DFT results

r2SCAN+SOC predicts that TlUO$_{3}$F (No. 11) has a spin-splitting energy ΔE (VB) of 0.00 meV, a valence-band spin-splitting constant of 0.00 eV Å, a conduction-band spin splitting of 0.00 meV and a spin-splitting strength α in the conduction band of 0.00 eV Å.
r2SCAN predicts that Y$_{2}$In$_{3}$Ga$_{2}$ (No. 65) has a volume-specific absorption cross-section σ$_{abs}$/V of a small sphere in H₂O (400–700 nm) of 16 μm²/μm³ and a volume-specific absorption cross-section σ$_{abs}$/V of a small sphere in H₂O (700–1350 nm) of 3.5 μm²/μm³.
r2SCAN gives the 193Ir Mössbauer spectrum of NaIrIO$_{6}$ (No. 149) a δ(Ir) relative to metallic Ir of -0.73 mm/s.
r2SCAN gives the 119Sn Mössbauer spectrum of Au$_{2}$Al$_{2}$Sn (No. 139) an isomer shift (IS) at the Sn site relative to CaSnO$_{3}$ or SnO$_{2}$ of 2.85 mm/s.
r2SCAN predicts that Rb$_{2}$MgH$_{4}$ (No. 62) has a K/G of 1.88, a longitudinal wave velocity of 3.19 km s⁻¹, a v$_{t}$ of 1.78 km s⁻¹, an average elastic wave velocity v$_{m}$ of 1.98 km s⁻¹, a Debye temperature θ$_{D}$ of 216 K and a minimum lattice thermal conductivity κ$_{min}$ of 0.50 W/(m K).
r2SCAN+rVV10 predicts that SrAu2SiSe4 (I222) has an electron effective mass m$_{n}$* (density of states) of 0.26 m_e, a N$_{c}$ at 300 K of 3.4e+18 cm⁻³, a gap to the next-higher conduction band of 1.65 eV, an effective mass of holes of 0.46 m_e, a hole density-of-states effective mass of 0.63 m_e and a N$_{V}$ (300 K) of 1.3e+19 cm⁻³.
r2SCAN+rVV10 predicts that Sr$_{5}$Sn$_{2}$Bi$_{2}$ (No. 64) has a n(Bi 6p) per atom summed over filled states of 4.8 and an E$_{F}$-referenced center of mass of the occupied Bi 6p partial DOS of -1.23 eV.
r2SCAN predicts that Y$_{2}$AuZn$_{3}$Al$_{4}$ (No. 115) has an enthalpy of formation of -0.52 eV atom⁻¹.
HSE06 predicts that RbFe(SeO$_{3}$)(SeO$_{4}$) (No. 166) has a theoretical lowest direct bandgap of 3.69 eV.
r2SCAN predicts that Mg$_{4}$ZrRh$_{5}$ (No. 123) has an atomic volume of 15.4 Å³ per atom.
r2SCAN+rVV10 gives C$_{32}$H$_{26}$N$_{2}$O$_{2}$S$_{4}$ (No. 2) an electric field gradient V$_{zz}$ at O of -14.3 ×10²¹ V/m², a η$_{Q}$(O) of 0.11, a magnitude of C$_{Q}$(O) of 8.85 MHz, a max. NQR freq. (O) of 2.65 MHz, an electric field gradient V$_{zz}$ at N of -6.09 ×10²¹ V/m² and a η$_{Q}$(N) of 0.14.
r2SCAN predicts that Rh$_{6}$CuIn$_{5}$ (No. 65) has a ⟨q$_{Bader}$⟩(Rh) of -0.62 e, a ⟨q$_{Bader}$⟩(Cu) of 0.18 e and a ⟨q$_{Bader}$⟩(In) of 0.71 e.